DFT results

The reaction C6H5* + H2 → C6H6 + H* at a full inhibitor layer of C6H6 (bound by C6H6 → C6H5* + ½ H2; 2.7 per nm²) on W (110), bare (1.48 nm² cell, gas at 10 Pa) was studied in transition-state theory on optB88-vdW//r2SCAN+rVV10 (remark: r2SCAN+rVV10 missed its lab check on layers' densities and losses; a lower path may exist; the saddle may be that of another motion), where its Arrhenius activation energy of the reaction from the adsorbed state (250 °C) equals 0.57 eV, its log10 of the rate constant of the reaction from the adsorbed state in s⁻¹ (250 °C) equals 5.7, its log10 of the reverse rate constant in s⁻¹ (250 °C) equals 1.0 and its log10 of the reaction probability per collision (250 °C) equals -9.8. SiH2I2 adsorbed on a full inhibitor layer of (dimethylamino)trimethylsilane (bound by SiMe3(NMe2) + H* → SiC3H9* + C2H7N; 2.8 per nm²) on amorphous SiO2 with 4.1 OH per 100 Å² of surface (1.45 nm² cell, gas at 10 Pa) was studied in transition-state theory on optB88-vdW//r2SCAN+rVV10 (remark: not checked against measurements; one patch of a glass that a learned potential made; the slab has a lower form; with estimated vibrations), where its log10 of the equilibrium fractional coverage by the intact molecule, ignoring reactions (400 °C) equals -9.6. Within transition-state theory on optB88-vdW//r2SCAN+rVV10, the reaction Mo(CO)6 → Mo(CO)5* + CO on aminated monoclinic HfO2(001), with 3.8 bridging NH2 and 3.8 bridging OH per nm² (1.06 nm² cell, gas at 10 Pa) (remark: r2SCAN+rVV10 missed its lab check on sticking probabilities; the slab has a lower form) is found to have a log10 of the net rate per site in s⁻¹, ignoring competing reactions (150 °C) of -8.4, a log10 of the net rate per site in s⁻¹, ignoring competing reactions (250 °C) of -6.8, a log10 of the net rate per site in s⁻¹, ignoring competing reactions (350 °C) of -5.7 and a log10 of the net rate per site in s⁻¹, ignoring competing reactions (450 °C) of -4.9. Within r2SCAN+rVV10, the reaction Ru(acac)(CO)2* + H2 → RuH(CO)2* + Hacac on TiN(111), with a full layer of O in the places of the next N, and H on one O in three, carrying the product of O-H* + Ru(acac)2(CO)2 → O-Ru(acac)(CO)2* + Hacac (1.62 nm² cell) (remark: the precursor's own reaction is doubtful) is found to have a zero-point correction to the transition-state energy (relative to the separated reactants) of 0.09 eV. The reaction Hf(NEtMe)4 → C12H31HfN4* + H* (by C-H scission; Hf(NEtMe)4 = tetrakis(ethylmethylamido)hafnium) at a full inhibitor layer of pyridine (bound by pyridine → pyridine*; 2.5 per nm²) on bare Ru(0001) (1.57 nm² cell) was studied in r2SCAN+rVV10 (remark: not checked against measurements; the inhibitors move aside, over an unknown barrier), where its activation barrier (from the adsorbed state) equals 1.12 eV. The reaction [CH3O3S]* + Ru(tmm)(CO)3 → [CH3O3S]Ru(tmm)(CO)2* + CO (Ru(tmm)(CO)3 = tricarbonyl(trimethylenemethane)ruthenium) at a full inhibitor layer of methanesulfonic acid (bound by MeSO3H → CH3SO3* + ½ H2; 5.4 per nm²) on Cu (111), bare (1.48 nm² cell, gas at 10 Pa) was studied in transition-state theory on r2SCAN+rVV10 (remark: not checked against measurements; the reference layer relaxed to a lower form; with estimated vibrations), where its Arrhenius activation energy of desorption of the gaseous product (250 °C) equals 0.19 eV, its log10 of the prefactor of desorption of the gaseous product in s⁻¹ (250 °C) equals 14.5 and its log10 of the rate constant of desorption of the gaseous product in s⁻¹ (250 °C) equals 12.6.